Computed values

At the r2SCAN+rVV10 level, Sn<sub>3</sub>S<sub>4</sub> (C2/m) (T/K = 300) shows a grain-interior phonon thermal conductivity parallel to a at 100 nm grain size of 0.93 W/mK, a lattice thermal conductivity κ<sub>L</sub> of an individual 100 nm crystallite along the b axis of 1.8 W/mK and an intragrain lattice thermal conductivity along c for a grain size of 100 nm of 0.55 W/mK.
At the r2SCAN+U level, UB<sub>4</sub>O<sub>8</sub> (C2/c) (T/K = 600) shows a grain-interior phonon thermal conductivity parallel to a at 100 nm grain size of 4.1 W/mK, a lattice thermal conductivity κ<sub>L</sub> of an individual 100 nm crystallite along the b axis of 5.7 W/mK and an intragrain lattice thermal conductivity along c for a grain size of 100 nm of 5.5 W/mK.
At the r2SCAN meta-GGA level, NbEuBa<sub>2</sub>O<sub>6</sub> (C2/c) (T/K = 300) shows a grain-interior phonon thermal conductivity parallel to a at 100 nm grain size of 1.3 W/mK, a lattice thermal conductivity κ<sub>L</sub> of an individual 100 nm crystallite along the b axis of 1.4 W/mK and an intragrain lattice thermal conductivity along c for a grain size of 100 nm of 1.3 W/mK.
At the r2SCAN+rVV10 level, CrCu<sub>2</sub>Se<sub>4</sub> (I-42m) (T/K = 300) shows a grain-interior phonon thermal conductivity parallel to a at 100 nm grain size of 4.0 W/mK, a lattice thermal conductivity κ<sub>L</sub> of an individual 100 nm crystallite along the b axis of 4.0 W/mK and an intragrain lattice thermal conductivity along c for a grain size of 100 nm of 0.74 W/mK.